Formula, Space group, System, Functional, Remark, Result
shorted metal-ferroelectric-metal structure of Pca2_1 ZrO2(001) with W(110) as top and bottom electrodes, -, "8 cation planes thick, bcc W strained to fit the film, abrupt single-domain model, polarization counted from cubic fluorite, with 1/2 N added for each outermost cation at its top interface, polarized away from the top interface", r²SCAN+rVV10, not checked against measurements, out-of-plane polarization in the film's middle as a share of the bulk's 107 %
W, Pm-3n, "Hf on W's site, the lowest of the inequivalent sites", optB86b-vdW on r²SCAN geometries, not checked against measurements, solution energy (against bulk Hf) 0.07 eV
glassy Ga2O3, -, "one Ne atom, at one cell's bottleneck, in a ring of 4 Ga and 4 O atoms, centred 1.59 Å from the nearest atom of the undisturbed glass, closest contact Ne to O 2.20 Å", transition-state theory on r²SCAN+rVV10, not checked against measurements; a learned potential made the glass; uncertain by an order of magnitude or more; a real film may be far more permeable, "log10 of the permeability in mol/(m s Pa) (that cell's, dilute gas, 25 °C) -54.3; log10 of the permeability in mol/(m s Pa) (that cell's, dilute gas, 200 °C) -39.5; log10 of the permeability in mol/(m s Pa) (that cell's, dilute gas, 400 °C) -31.9"
the aqueous cleavage of the Si-Ge bond of Si(GeH3)(OH)2-GeH3 (a cluster model of SiGe) by water, -, "1 further explicit water, in pure water, direct path with no adduct", ωB97M-V/SMD//B3LYP-D4, this method missed its lab check, "electronic energy of the reactant complex relative to the separated reactants -35.8 kJ/mol; electronic energy of the first transition state relative to the separated reactants (Si-O forms, Si-Ge breaks and H transfer) 53.5 kJ/mol; electronic energy of the intermediate relative to the separated reactants (with the bond broken and a new group on the center) 38.1 kJ/mol; electronic energy of the second transition state relative to the separated reactants (H transfer) 40.7 kJ/mol; electronic energy of the product complex relative to the separated reactants -118.5 kJ/mol"